We ran WC on nickel monoaluminide in P2₁3 and found that its near-Fermi-level density of states (DOS, window half-width ≈ 0.2 eV) is 0.351 states/eV per atom.

When Br1 F2 Na1 Sn1 in P2₁/m is calculated with hybrid DFT (HSE06), the volume is 21.3 A^3/atom.

When Pd1 Ta4 in Fmmm is calculated with DFT (LDA), the near-Fermi-level density of states (DOS, window half-width ≈ 0.2 eV) is 1.071 states/eV per atom.

We ran SevenNet-l3i5 (machine-learned potential) on ferroelectric lithium tantalate in R3c (+1.12% [0001]/[112̄0] shear strain) and found that its strain-induced change in total energy is 0.290 meV atom⁻¹ and its shear stress is 0.758 GPa.

We ran hybrid DFT (HSE06) on CoPtPd2 in I-4m2 and found that its volume is 14.7 A^3/atom.

When Cr6 Ga6 Mn1 in Immm is calculated with DFT-PBEsol, the total magnetic moment per atom is 0.32 Bohr magnetons per atom.

When Al6 Co1 Cu1 Pt4 in I4/mmm (under biaxial strain of +1% in the (001) plane) is calculated with TASK, the near-Fermi-level density of states (DOS, window half-width ≈ 0.4 eV) is 0.310 states/eV per atom.

When Cu2ZnSiS2Se2 in Fmm2 (at 8 GPa) is calculated with DFT (LDA), the theoretical energy gap is 1.31 eV.

When Ni6 Pd1 Pt1 in P6̄m2 (spin polarization neglected) is calculated with DFT-PBEsol, the lattice parameter a is 5.058 Å, the lattice parameter c is 4.158 Å, the density ρ is 11.78 g/cm³ and the mean nearest-neighbour distance is 2.486 Å.

We ran DFT-PBEsol on NaNbS2 in P-6m2 (-2% biaxial strain in the (0001) plane) and found that its directionally averaged hole effective mass (harmonic mean) is 0.701 m_e, its strain-induced change in total energy is 9.248 meV atom⁻¹ and its average in-plane normal stress (+ tensile, − compressive) is -4.328 GPa.

We ran DFT-PBEsol on Co2 Ge4 Ni2 Ti3 Zr1 in Pm (at 1.5 gigapascals) and found that its volume is 13.8 A^3/atom.

When Y3Sc2SiTe5 in C2/m (-1.6% biaxial strain in the (010) plane) is calculated with DFT (LDA), the near-Fermi-level density of states (DOS, window half-width ≈ 0.4 eV) is 0.297 states/eV per atom.

When Cl8 Hf1 Sn2 in C2/m is calculated with vdW-DF2, the directionally averaged hole effective mass (harmonic mean) is 1.425 m_e.

We ran hybrid DFT (HSE06) on Ge1 Mo1 Si2 Ti4 in Imm2 (under biaxial strain of -1.2% in the (001) plane) and found that its theoretical energy gap is 0.00 eV.

When Ga2 Pu1 in P6/mmm is calculated with DFT (LDA) (remark: doubtful: it relaxed to a cell whose proportions differ from the given one's by over 8%), the volume is 17.9 A^3/atom.

When Be1 Cu2 S4 Si1 in Ama2 is calculated with DFT-PBEsol, the volume is 16.4 A^3/atom.

When TiMn2Fe5 in I4/mmm (-3% biaxial strain in the (001) plane) is calculated with DFT-PBEsol (remark: doubtful: it relaxed to a cell whose proportions differ from the given one's by over 8%), the volume is 10.6 A^3/atom.

When C3 Hf2 Nb2 in R3m is calculated with SG4, the volume is 13.0 A^3/atom.

We ran DFT (LDA) on As1 Pt8 Sc2 in P4/mmm (remark: doubtful: it includes the strain energy of another functional's geometry) and found that its ΔEf is -0.86 eV/atom.

We ran DFT (r2SCAN) on Ge1 Pt3 Si2 Ti3 in Imm2 and found that its strong-absorption onset (α = 10 μm⁻¹) is 2.086 eV, its R at 589 nm is 55.03 %, its refractive index at 589 nm is 6.699, its Im(ñ) at 589 nm is 0.565, its refractive index at 193 nm is 1.938 and its Im(ñ) at 193 nm is 2.549.

We ran HSE12s on Ge1 Mg1 N1 Sr2 in P2₁/m (remark: doubtful) and found that its near-Fermi-level density of states (DOS, window half-width ≈ 0.2 eV) is 0.423 states/eV per atom.

We ran revTPSS on cubic SrVO₃ in Pm3̄m (remark: doubtful: the k-mesh, or the interpolation on it, may be too coarse) and found that its spin polarization near the Fermi level is 20.15 % and its maximum local spin moment is 0.352 μB.

We ran MS1 on Ba4 O12 Ru3 Ti1 in R3̄m (at 2.5 gigapascals) and found that its total magnetic moment per atom is 0.20 Bohr magnetons per atom.

We ran hybrid DFT (HSE06) on C1 N1 Rb1 in R3m and found that its density ρ is 2.732 g/cm³, its mean nearest-neighbour distance is 1.792 Å, its lattice parameter a is 5.617 Å, its lattice parameter c is 7.442 Å and its average Rb-site bond length (8 nearest neighbors) is 3.266 Å. When C1 N1 Rb1 (cubic, Fm-3m) is measured, the density is 2.32 g/cm³.

When V8Re in I4/mmm is calculated with PET-OMat-S (machine-learned potential), the lowest q = 0 optical phonon frequency ν_opt (minus sign if imaginary) is 126.9 1/cm.

When Cd1 Mo1 O6 Te1 in P4̄2₁m (uniaxial strain ε = +2% along [110]) is calculated with PBE0, the theoretical energy gap is 5.02 eV. Experiment gives unstrained Cd1 Mo1 O6 Te1 (tetragonal, P-421m) a band gap of 3.59 eV.

We ran DFT-PBEsol on Hf2 Mn1 Pt9 in P4/mmm and found that its ΔEf is -0.84 eV/atom.

We ran rVV10 on PdNb2Se6 in C2/m (-1% biaxial strain in the (100) plane) and found that its volume is 22.7 A^3/atom.

We ran LDA (VWN)+SOC on Mo3 Nb1 Ta2 in R3̄m (keeping the Hf₂NbMo₃ lattice) and found that its near-Fermi-level density of states (DOS, window half-width ≈ 0.2 eV) is 0.849 states/eV per atom.

When Au3 In1 Sb2 in Cmcm (+2% [100] uniaxial strain, lateral dimensions fixed) is calculated with hybrid DFT (HSE06), the theoretical energy gap is 0.00 eV.

We ran DFT (r2SCAN) on Cd3 S3 Te4 Zn4 in R3m and found that its ΔEf is -0.62 eV/atom.

When Ca1 Hf1 N2 in I4₁/amd is calculated with PET-OMAD-S (machine-learned potential), the volume is 12.6 A^3/atom.